Computed values

Crystal; Space group; Case; Functional; Remark; Result
amorphous InGaZnO4 slab bearing 6.9 OH per square nanometer of surface; -; "band of the bend of OH bonded to Ga and In (the highest in wavenumber of 3 such; one mode per cell) at the reacting site before the step O-H* + O-AlMe2* → (O)2AlMe* + CH4 (earlier: AlMe3 monomer binds at O-H and loses Me as CH4), 1.2 nm² supercell"; rev-vdW-DF2; "not checked against measurements; one small patch, and a learned potential made the glass"; IR intensity per cell with the field normal to the surface 3.1 km/mol
amorphous HfO2 on single-layer WSe2; -; "O atom (bonded to 3 Hf at 2.04 to 2.16 Å; 3.1 Å from the defect's centre; 6.1 Å into the amorphous HfO2 from the other interface) at an O vacancy (charge 0; 6.4 Å into the amorphous HfO2 from the interface) in a stack"; HSE06 on HSE06+D3(BJ) geometries; one small model of the interface; q_IAO(O) in the ground state -0.75 e
clean InN(10-10); -; neutral Be atom on In's site, 1.61 nm² cell; r2SCAN+rVV10; -; "Be Bader charge, top atomic layer 1.73 e; second-layer Be Bader charge 1.74 e; Bader charge of the Be atom in the third atomic layer 1.74 e; net atomic charge of Be from Bader analysis, fourth atomic layer 1.74 e; Bader partial charge on beryllium in the 6th atomic layer 1.74 e"
hydrolysis of the Si–Ge bond in the SiGe cluster model Si(GeH3)(OH)F-GeH3 by H2O in aqueous solution; -; extra explicit H2O: 3, medium: pure water, mechanism: associative; B3LYP-D4/C-PCM; "this method missed its lab check; ωB97M-V's barriers for Ge and SiGe are far above those from measured etch rates"; Gibbs free energy rise ΔG (25 °C, between the two barrier-defining points of ωB97M-V) 78.6 kJ/mol
methylated silica glass (SiCOH) with three Si atoms per methyl group (simulation cell Si30C10O55H30); -; reaction Si-O + H2S → Si-SH + H-O of one molecule with one Si-O bond, local geometry of one site selected for a low transition state: Si–O 1.63 Å, Si–O–Si 126°, 4 O nearest neighbours at the attacked Si, 2 Si at the leaving O; r2SCAN+rVV10; the glass is a bond-switching model; "zero-point vibrational energy correction for the pre-reactive complex with respect to the separated molecule and glass 0.04 eV; ΔE_ZPE at the TS (vs. free gas + empty glass) -0.01 eV; zero-point energy correction to the reaction energy (relative to the free gas and the empty glass) 0.15 eV"
beta-Si3N4; P63/m; P on Si's site next to a vacancy of N, on the N site with 3 Si neighbours at a mean 1.74 Å, net spin 1 μB at charge +1 and 0 μB at charge 0; DFT-r2SCAN; "one charge is never the lowest (negative U); such values missed their lab check"; "ΔE_rel at q = +1, initial geometry q = 0 0.81 eV; Huang–Rhys S of the final charge state +1 after a vertical transition at the geometry of charge state 0 16; effective phonon energy ħΩ in charge state +1, along the +1/0 configuration coordinate 43 meV; ΔE_rel at q = 0, initial geometry q = +1 0.95 eV; Huang–Rhys S of the final charge state 0 after a vertical transition at the geometry of charge state +1 16; effective phonon energy ħΩ in charge state 0, along the +1/0 configuration coordinate 52 meV"
gas-phase reaction CH2CCHNH2 → CH2CCH + NH2; -; -; a collision-limit estimate on ωB97M-V//PBE0-D3(BJ) with Lindemann falloff; not checked against measurements; log₁₀ k_ub (s⁻¹), upper bound at T = 300 °C and p(N2) = 100 Pa -11.8
bare Mo(110) slab; -; "C atom (bonded to 3 H and O; one of 4 alike) of intact adsorbed Ti(OMe)4, surface coverage 0.89 nm⁻²"; r2SCAN on r2SCAN+rVV10 geometries; -; "ground-state Bader charge of C 0.51 e; final-state Bader charge of C, including the core-hole charge -0.61 e; extra electrons in the adsorbate's Bader volumes with the core hole relative to the ground state (overestimate of charge transfer) 0.58; range of initial-state C 1s core-level shifts among like atoms (max − min) 0.17 eV"
Ta(110) at a terrace loading of 3.3 Cl/nm²; -; etch step *TaCl2 + *Cl → TaCl3(g) (the Ta is an adatom, and takes Cl from the terrace), surface unit cell of 1.23 nm²; rev-vdW-DF2//r2SCAN+rVV10; "not checked against measurements; other bonds change too"; "ΔE_rxn (to separated products) 5.17 eV; surface reaction energy before product desorption 0.21 eV; E_des(product) 4.96 eV; desorption energy of the gas-phase product from its most stable adsorbed configuration found 4.86 eV"
GaAlAs2 (space group P-4m2) with 6.25% of the As atoms replaced by Si (1.4×10²¹ cm⁻³); -; ordered alloy, neutral dopants in a periodic supercell, undoped r2SCAN lattice parameters; DFT-r2SCAN; not checked against measurements; "mean lattice strain Δa/a on cell relaxation 0.010 %; c-axis lattice strain upon cell relaxation 0.038 %; strain normal to the c axis if the cell were allowed to relax -0.004 %; doping-induced linear strain coefficient β (ε = βN) 0.08 Å3; calculated band gap change due to dopant-induced lattice strain alone -0.002 eV"
short-circuited TiN(111)/Pca2_1-ZrO2(001)/TiN(111) heterostructure with each electrode terminated by its Ti plane; -; 8 cation planes thick, rock-salt TiN strained to fit the film, abrupt single-domain model, polarization counted from cubic fluorite, with 1/2 N added for each outermost cation at its top interface, at the top electrode; RPBE on r2SCAN+rVV10 geometries; "the same calculation in r2SCAN+rVV10 missed its lab check; a band edge is near the Fermi level in r2SCAN+rVV10, so carriers may spill into the film; electrons in the film probably pin an interface's barrier; includes any change in the interface's bonding"; n-type SBH difference between polarization states (away from minus toward the electrode) 0.38 eV
dissociation of adsorbed Hf(NH3)I3 into adsorbed Hf(NH2)I3 and H on the Hf/N-terminated HfN(100) surface; -; -; optB88-vdW//rev-vdW-DF2; this method puts whole depositions too far uphill; ΔE_rxn (species adsorbed separately) -1.84 eV
Si2Cl6* → 2 SiCl3* over Si-terminated NiSi2(111) bearing 5.2 CO per nm²; -; 1.15 nm² surface supercell; harmonic transition-state theory on rev-vdW-DF2; "this method missed its lab check on clean surfaces' barriers; only an estimate, as no saddle converged; may be too fast, as any rise to the separated fragments isn't counted"; "log10 of the forward rate constant in s⁻¹ at 200 °C 0.3; log10 of the forward rate constant in s⁻¹ at 300 °C 2.4; log10 of the forward rate constant in s⁻¹ at 400 °C 3.8; log10 of the probability of reaction per impinging gas molecule at 300 °C, provided the layer does not block it -9.7"
beta-Ga2O3; -; Ti_Ga–Li_Ga complex, ground-state configuration in each charge state; DFT-HSE06; not checked against measurements; defect relaxation volume for q = 0 2.9 Å3
H interstitial near the amorphous ZrO2/amorphous Al2O3 interface; -; d = 4.2 Å from interface 2 into a-ZrO2, bonding: 1 O (q = +1), 2 Zr (q = -2), E_F = VBM of a-ZrO2, reference: molecular H2; HISS; "one site in one model; the H stays a proton, with its electrons on the stack's own atoms; not checked against measurements"; ΔH_f (q = 0) 1.64 eV
amorphous Ga-Zn mixed oxide with a molar Ga-to-Zn ratio of 1:5; -; "O atom (bonded to 1 Ga and 3 Zn; 3.36 Å from the defect) (the lower in coupling of 2 such) at an O vacancy (charge +2; the missing O was bonded to 2 Ga and 1 Zn; nearest metals Ga at 1.9 Å, Zn at 2.2 Å, Zn at 3.3 Å, Zn at 3.5 Å and Zn at 3.5 Å)"; LAK on r2SCAN geometries; "such values missed their lab check; a learned potential made the glass; includes a lasting rearrangement of the glass"; oxygen-17 quadrupolar coupling C_Q -3.43 MHz